Computed values

tetragonal Mo3WPt6Au6 (I4mm)
functional: MACE-MPA-0 (machine-learned potential)
volume: 16.7 Å³ per atom

CoGa3 (P42/mnm)
functional: DFT (LDA)
density of states within about 0.4 eV of the Fermi level: 0.413 states/eV per atom

hexagonal InGaSSe (P63mc)
functional: MACE-MPA-0+D3(BJ) (machine-learned potential)
elastic constant C44: 10.38 GPa
Poisson's ratio (Hill average): 0.259

rhombohedral dibismuth tritelluride (Bi2Te3) (R-3m), 2D form, 1L nanosheet
functional: DFT (LDA)
electron affinity: 4.64 eV
measured: Bi2Te3 (R-3m): electron affinity = 5.2 eV

orthorhombic SnHfO4 (Cmmm), (100) face, 13.5-Å-thick slab
functional: DFT (LDA)
remark: doubtful: it includes the strain energy of another functional's geometry
surface energy: 1.23 J/m²

tetragonal RhPt (P4/mmm), (110) face, 5.8-Å-thick slab
functional: DFT-PBEsol
work function: 5.45 eV

GeSb2SeTe3 (R3m), sheet, 2 layers
functional: PET-OMat-S (machine-learned potential)
remark: doubtful: it includes the strain energy of another functional's geometry
cleavage energy: 0.09 J/m²

orthorhombic ZrTiN2 (Pmmn), neutral N vacancy (next to 2 Ti and 4 Zr), 32-atom supercell
functional: DFT-PBE
mean outward shift of the defect site's first shell of neighbours: 0.057 Å
largest shift of a host atom: 0.099 Å

ScAlO3 (R-3c)
functional: DFT-PBE
energy of formation: -3.18 eV per atom

tetragonal In2TeSe (P4/mmm), (110) face, 6.1-Å-thick slab
functional: AM05
density of states within about 0.2 eV of the Fermi level: 0.392 states/eV per atom

orthorhombic LaAu (Cmcm)
functional: DFT-PBEsol
calculated band gap: 0.00 eV

alpha-strontium disilicide, neutral H interstitial, 24-atom supercell
functional: DFT-PBEsol
largest shift of a host atom: 0.244 Å

tetragonal MnFePdNi (P4mm), (110) face, 3.8-Å-thick slab
functional: PW91
density of states within about 0.2 eV of the Fermi level: 0.863 states/eV per atom
spin polarisation near the Fermi level: -52.62 %
largest spin moment on one atom: 4.131 μB

Pt4Si3Ge (Pm)
functional: DFT-PBEsol
density of states within about 0.4 eV of the Fermi level: 0.249 states/eV per atom
energy of mixing from PtSi and PtGe in the Pnma structure: 4.242 meV/atom

monoclinic HfSnS4 (Pc)
functional: DFT-PBEsol
volume: 19.9 Å³ per atom

Pb2SnSeTe2 (P-3m1), (10-10) surface, 3.9 Å film
functional: DFT-PBE
work function: 4.05 eV